ωB97M-V/SMD//B3LYP-D4 gives the third transition state in the aqueous cleavage of the Si-O bond of Si(OH)3-OAl(OH)3⁻ (a cluster model of a silicate of Al) by H3PO4 (3 further explicit waters, etchant at 1 mol/L, associative path; at this point: Si-O breaks) a Si-O WBO (bond to leaving group) of 0.28, an IAO net charge q(Si) of the central atom of 1.89 e and an IAO partial charge of the leaving oxygen atom of -0.91 e.

ωB97M-V/SMD//B3LYP-D4 predicts that the third intermediate in the aqueous cleavage of the Si-O bond of SiF3-OH by OH⁻ (3 further explicit waters, etchant at 1 mol/L, associative path; at this point: adduct) has a Si-O WBO (bond to leaving group) of 0.31, an IAO net charge q(Si) of the central atom of 1.94 e and an IAO partial charge of the leaving oxygen atom of -0.71 e.

ωB97M-V/SMD//B3LYP-D4 gives the second transition state in the aqueous cleavage of the Si-O bond of Si(OH)2F-OSiH3 (a cluster model of SiO2) by water (helped by F⁻) (3 further explicit waters, etchant at 1 mol/L, associative path; at this point: H transfer) (remark: the vibrations don't confirm a saddle) a Si-O WBO (bond to leaving group) of 0.64, an IAO net charge q(Si) of the central atom of 1.91 e and an IAO partial charge of the leaving oxygen atom of -1.01 e.

ωB97M-V/SMD//B3LYP-D4 predicts that the first transition state in the aqueous cleavage of the Si-O bond of Si(OH)2-O in the ring Si(OH)2O(Si(OH)2O)3 (a cluster model of SiO2) by HF (3 further explicit waters, etchant at 1 mol/L, associative path; at this point: Si-F forms and H transfer) has a Si-O WBO (bond to leaving group) of 0.70, an IAO net charge q(Si) of the central atom of 1.93 e, an IAO partial charge of the leaving oxygen atom of -1.02 e and a Wiberg index of the developing Si···F bond of 0.22.

ωB97M-V/SMD//B3LYP-D4 predicts that the first transition state in the aqueous cleavage of the Si-O bond of Si(CH3)2(OH)-OSiH3 (a cluster model of a low-k organosilicate) by water (3 further explicit waters, in pure water, associative path; at this point: Si-O forms and 2 H transfers) has a Si-O WBO (bond to leaving group) of 0.49, an IAO net charge q(Si) of the central atom of 1.66 e, an IAO partial charge of the leaving oxygen atom of -1.05 e and a Wiberg index of the developing Si···O bond of 0.46.

ωB97M-V/SMD//B3LYP-D4 predicts that the intermediate in the aqueous cleavage of the Si-O bond of SiH(OSiH3)2-OSiH3 (a cluster model of hydrogen silsesquioxane) by H3PO4 (3 further explicit waters, etchant at 1 mol/L, associative path; at this point: adduct) has a Si-O WBO (bond to leaving group) of 0.67, an IAO net charge q(Si) of the central atom of 1.61 e and an IAO partial charge of the leaving oxygen atom of -1.00 e.

ωB97M-V/SMD//B3LYP-D4 predicts that the first transition state in the aqueous cleavage of the Si-O bond of Si(OH)2F-OH by F⁻ (3 further explicit waters, etchant at 1 mol/L, associative path; at this point: Si-F forms) has a Si-O WBO (bond to leaving group) of 0.75, an IAO net charge q(Si) of the central atom of 1.95 e, an IAO partial charge of the leaving oxygen atom of -0.93 e and a Wiberg index of the developing Si···F bond of 0.22.

ωB97M-V/SMD//B3LYP-D4 gives the intermediate in the aqueous cleavage of the Si-O bond of Si(CH3)3-OSiH3 (a cluster model of a low-k organosilicate) by NH3 (3 further explicit waters, etchant at 1 mol/L, associative path; at this point: adduct) a Si-O WBO (bond to leaving group) of 0.52, an IAO net charge q(Si) of the central atom of 1.49 e, an IAO partial charge of the leaving oxygen atom of -1.00 e and a Wiberg bond order of the new Si–N bond of 0.25.

ωB97M-V/SMD//B3LYP-D4 gives the third transition state in the aqueous cleavage of the Si-O bond of Si(OSiH3)2F-OSiH3 (a cluster model of SiO2) by HF with H3O⁺ (3 further explicit waters, etchant at 1 mol/L, its parts already together, associative path; at this point: Si-O breaks) a Si-O WBO (bond to leaving group) of 0.20, an IAO net charge q(Si) of the central atom of 2.00 e and an IAO partial charge of the leaving oxygen atom of -0.86 e.

ωB97M-V/SMD//B3LYP-D4 gives the third transition state in the aqueous cleavage of the Si-O bond of Si(OH)2F-OSi(OH)3 (a cluster model of SiO2) by HF with HCl (3 further explicit waters, etchant at 1 mol/L, its parts already together, associative path; at this point: Si-O breaks) a Si-O WBO (bond to leaving group) of 0.26, an IAO net charge q(Si) of the central atom of 2.01 e and an IAO partial charge of the leaving oxygen atom of -0.87 e.

ωB97M-V/SMD//B3LYP-D4 predicts that the third intermediate in the aqueous cleavage of the Si-O bond of SiF3-OSiH3 (a cluster model of SiO2) by water (helped by HF) (3 further explicit waters, etchant at 1 mol/L, associative path; at this point: adduct) has a Si-O WBO (bond to leaving group) of 0.39, an IAO net charge q(Si) of the central atom of 2.03 e and an IAO partial charge of the leaving oxygen atom of -0.86 e.

ωB97M-V/SMD//B3LYP-D4 predicts that the transition state in the aqueous cleavage of the Si-O bond of Si(CH3)3-OSi(OH)3 (a cluster model of a silylated oxide or low-k film) by H3PO4 with H3O⁺ (3 further explicit waters, etchant at 1 mol/L, its parts already together, direct path with no adduct; at this point: Si-O forms, Si-O breaks and 2 H transfers) has a Si-O WBO (bond to leaving group) of 0.39, an IAO net charge q(Si) of the central atom of 1.50 e, an IAO partial charge of the leaving oxygen atom of -0.86 e and a Wiberg index of the developing Si···O bond of 0.22.

ωB97M-V/SMD//B3LYP-D4 gives the first intermediate in the aqueous cleavage of the Si-O bond of Si(OSiH3)2(OH)-OSiH3 (a cluster model of SiO2) by two HF (3 further explicit waters, etchant at 1 mol/L, its parts already together, associative path; at this point: adduct) a Si-O WBO (bond to leaving group) of 0.52, an IAO net charge q(Si) of the central atom of 1.90 e, an IAO partial charge of the leaving oxygen atom of -0.98 e and a Wiberg bond order of the new Si–F bond of 0.47.

ωB97M-V/SMD//B3LYP-D4 predicts that the third intermediate in the aqueous cleavage of the Si-O bond of Si(OSiH3)3-OH (a cluster model of SiO2) by NH3 (3 further explicit waters, etchant at 1 mol/L, associative path; at this point: adduct) has a Si-O WBO (bond to leaving group) of 0.34, an IAO net charge q(Si) of the central atom of 1.80 e, an IAO partial charge of the leaving oxygen atom of -0.69 e and a Wiberg bond order of the new Si–N bond of 0.43.

ωB97M-V/SMD//B3LYP-D4 predicts that the intermediate in the aqueous cleavage of the Si-O bond of Si(OCH3)2(CH2CH2CH3)-OCH3 by OH⁻ (3 further explicit waters, etchant at 1 mol/L, associative path; at this point: adduct) has a Si-O WBO (bond to leaving group) of 0.49, an IAO net charge q(Si) of the central atom of 1.74 e and an IAO partial charge of the leaving oxygen atom of -0.74 e.

ωB97M-V/SMD//B3LYP-D4 gives the SiO<sub>2</sub> model cluster Si(OH)<sub>3</sub>-OSi(OH)<sub>3</sub> at the third transition state of its silicon–oxygen bond cleavage by H<sub>3</sub>PO<sub>4</sub> in aqueous medium (3 further explicit waters, etchant at 1 mol/L, associative path; at this point: Si-O breaks) a Si-O WBO (bond to leaving group) of 0.24, an IAO net charge q(Si) of the central atom of 1.91 e and an IAO partial charge of the leaving oxygen atom of -0.88 e.